Formula  Space group  System  Functional  Remark  Surface formation energy [J/m²]
(100) Co3Al2B2 surface  Cmmm, no. 65  4.4 Å slab  DFT (PBEsol)  doubtful: the cell's symmetry or starting geometry may have kept it from a lower structure  3.04
(110) Ti3PN surface  Cmcm, no. 63  6.0 Å slab  DFT-LDA  doubtful: it includes the strain energy of another functional's geometry  2.72
(110) Fe3Co3Ni surface  I4mm, no. 107  3.5 Å slab  r2SCAN meta-GGA  -  2.46
(010) copper metagermanate surface  P21/c, no. 14  13.5 Å slab  DFT (PBEsol)  doubtful: two programs disagree under PBEsol  1.14
(100) Pd4Ge surface  Cmmm, no. 65  6.0 Å slab  HSE06 hybrid DFT  doubtful: it includes the strain energy of another functional's geometry  1.28
(001) Ti3Nb2C4 surface  C2/m, no. 12  13.1 Å slab  r2SCAN meta-GGA  -  2.50
(11-20) ScAgGe surface  P-6m2, no. 187  6.5 Å slab  r2SCAN meta-GGA  -  1.30
MoSi2-type Au2Al  I4/mmm  (100) surface, 8.3 Å film  vdW-DF-cx  doubtful: it includes the strain energy of another functional's geometry  1.67
(100) HfNbSn surface  I4/mmm, no. 139  4.0 Å slab  r²SCAN+SOC  doubtful: it includes the strain energy of another functional's geometry  1.97
(010) VMoAs4 surface  Cm, no. 8  6.5 Å slab  PET-OMat-S (machine-learned potential)  -  1.33
(101) Nb2Si surface  I4/mcm, no. 140  5.9 Å slab  r2SCAN meta-GGA  -  2.49
auricupride (AuCu3)  -  (311) facet, 6.7 Å slab  DFT-LDA  -  2.26
NbRh  Pmma  (100) surface, 20.4 Å film  r2SCAN meta-GGA  -  2.24
AuCu2SiS4  I-42m  (100) surface, 13.4 Å film  DFT (PBEsol)  -  0.55
TiTaMo3  Fmm2  (110) surface, 10.4 Å film  vdW-DF  doubtful: it includes the strain energy of another functional's geometry  2.69
(001) Zr4Al surface  I4/m, no. 87  6.4 Å slab  PET-OMAD-S (machine-learned potential)  -  1.65
(100) SrCrMn2F8 surface  Cmmm, no. 65  3.5 Å slab  r2SCAN meta-GGA  not the ground state  0.55
(10-10) BaRhPt2Ga4 surface  R-3m, no. 166  6.1 Å slab  r²SCAN+SOC  doubtful: it includes the strain energy of another functional's geometry  1.17
(100) Au5Ga2Ge2 surface  C2/m, no. 12  10.7 Å slab  BEEF-vdW  doubtful: it includes the strain energy of another functional's geometry  0.48
(11-20) NaCrSe2 surface  R3m, no. 160  5.6 Å slab  DFT (PBEsol)  -  0.74
(110) BaPdS2 surface  Cmcm, no. 63  17.0 Å slab  DFT (PBEsol)  -  0.38
(110) Zr2InAl surface  P4/mmm, no. 123  6.5 Å slab  r2SCAN meta-GGA  -  1.49
(110) NiAg8 surface  I4/mmm, no. 139  18.0 Å slab  DFT (PBEsol)  -  1.10
(100) TiMoCu surface  P4/nmm, no. 129  6.2 Å slab  EAM (force field)  -  1.95